DFT results

Q: What does r²SCAN give for In3O6Sn in R-3?
A: The misfit strain for the best simple symmetry-preserving match to SrTiO3(111) is 3.9 %.

Q: What does r2SCAN+rVV10 give for a R-3m antimony telluride (0001)/I4/mcm rubidium azide (100) junction?
A: The work of separation is 0.219 J m-2, the minimum atom–atom distance between film and substrate is 3.41 Å and the interface dipole potential is 0.292 eV.

Task: estimate the r2SCAN+rVV10 result for a Pnma Sr3GeO(010)/I23 bismuth silicon oxide (100) junction.
Answer: work of separation 1.54 J m-2, minimum atom–atom distance between film and substrate 2.18 Å and interface dipole potential -1.91 eV

Task: estimate the r2SCAN+rVV10 with HSE06 band edges result for P-3m1 magnesium bromide (0001)/P6_3mc zinc sulfide (0001)A [4H polytype].
Answer: VBM of MgBr2 relative to ZnS -0.977 eV and CBM of MgBr2 relative to ZnS 1.04 eV

Task: estimate the r2SCAN+rVV10 result for Pm-3n Nb3Pt(100) on Fm-3m SrO(100).
Answer: minimum atom–atom distance between film and substrate 2.06 Å and interface dipole potential 2.65 eV

Task: estimate the r2SCAN+rVV10 with HSE06 band edges result for P42/mnm SnO2(100) on F-43m AlAs(110).
Answer: VBM of SnO2 relative to AlAs -2.93 eV and CBM of SnO2 relative to AlAs -2.06 eV

Task: estimate the r2SCAN+rVV10 result for Al2C9OSi8 in Pmc2_1.
Answer: ρ 3.20 g/cm3, energy above the lowest-energy combination of other phases 32 meV/atom and energy of cohesion 6.45 eV/atom

Q: What does r2SCAN+rVV10 give for P6/mmm YSi2(10-10) on Fm-3m CaS(100), fit 2 (remark: this method failed a lab check: work of separation)?
A: The work of separation is 0.523 J m-2.

Task: estimate the r2SCAN+rVV10 with HSE06 band edges result for a vertical tellurium dioxide/hafnium nitride chloride heterostructure of monolayers (remark: this method failed a lab check: barrier for holes).
Answer: VBM of HfNCl relative to TeO2 -0.865 eV

Q: What does r2SCAN+rVV10 give for a Pmmn TaNi3(010)/F-43m boron arsenide (110) junction?
A: The minimum atom–atom distance between film and substrate is 1.91 Å and the interface dipole potential is -0.372 eV.

Task: estimate the r2SCAN+rVV10 with HSE06 band edges result for Fm-3m barium fluoride (110)/Pm-3m Sr3BiN(110).
Answer: VBM of BaF2 relative to Sr3BiN -7.05 eV and CBM of BaF2 relative to Sr3BiN 1.06 eV

Q: What does r2SCAN+rVV10 give for P63/mmc TaS2(0001) on P4/mmm MnGa(001)?
A: The work of separation is 2.49 J m-2 and the minimum atom–atom distance between film and substrate is 2.34 Å.

Task: estimate the r2SCAN+rVV10 result for a Pnma trinickel boride (010)/R-3m copper aluminum oxide (01-12) junction (remark: this method failed a lab check: work of separation).
Answer: work of separation 1.76 J m-2

Q: What does r2SCAN+rVV10 give for Fm-3m SrS(100) on Fm-3m PbSe(100)?
A: The work of separation is 0.898 J m-2, the minimum atom–atom distance between film and substrate is 3.04 Å and the interface dipole potential is -1.02 eV.

Q: What does r2SCAN+rVV10 give for Pt(001) on LiF(001) (rock salt structure) (remark: this method failed a lab check: a work of adhesion's change between two substrates)?
A: The work of separation is 0.470 J m-2, the metal–substrate work of adhesion W_a (not exceeding 2σ_metal) is 0.470 J m-2 and the equilibrium contact angle is 144 degrees.

Q: What does r2SCAN+rVV10 give for a P6_3mc beryllium oxide (0001)B/R-3m Ba3P2O8(0001) junction, fit 2?
A: The work of separation is 1.52 J m-2, the minimum atom–atom distance between film and substrate is 1.62 Å and the interface dipole potential is 2.01 eV.